{"compound": "AlB2N2P", "space_group": "P3m1", "method": "MACE-MPA-0 (machine-learned potential)", "min. optical phonon freq. at Γ (imag. as negative) [cm⁻¹]": 161.4}
{"compound": "LaCa", "space_group": "P4/mmm", "method": "GGA-PBEsol", "min. optical phonon freq. at Γ (imag. as negative) [cm⁻¹]": 104.4}
{"compound": "Si₅C₃", "space_group": "P4̄3m", "method": "BLYP", "min. optical phonon freq. at Γ (imag. as negative) [cm⁻¹]": 264.1}
{"compound": "Mg₂PdZn", "space_group": "P4/mmm", "system": "uniaxially strained by +1% along [001], zero transverse strain", "method": "GGA-PBEsol", "min. optical phonon freq. at Γ (imag. as negative) [cm⁻¹]": 95.91}
{"compound": "rock-salt ScN", "space_group": "Fm-3m", "system": "+3.38% shear strain between [110] and [001]", "method": "PET-OMat-S (machine-learned potential)", "min. optical phonon freq. at Γ (imag. as negative) [cm⁻¹]": 270.6}
{"compound": "SnGeS2Se2", "space_group": "P2/m", "method": "rev-vdW-DF2", "min. optical phonon freq. at Γ (imag. as negative) [cm⁻¹]": 66.76}
{"compound": "Ba₂TiSnO₆", "space_group": "Amm2", "system": "+1.6% strain applied along the [100] axis", "method": "GGA-PBEsol", "min. optical phonon freq. at Γ (imag. as negative) [cm⁻¹]": 93.90, "ε_∞ (isotropic average)": 5.170, "mean long-wavelength refractive index": 2.274}
{"compound": "LiAgAu₂Br₈", "space_group": "P1̄", "method": "SevenNet-0+D3(BJ) (machine-learned potential)", "min. optical phonon freq. at Γ (imag. as negative) [cm⁻¹]": 14.19}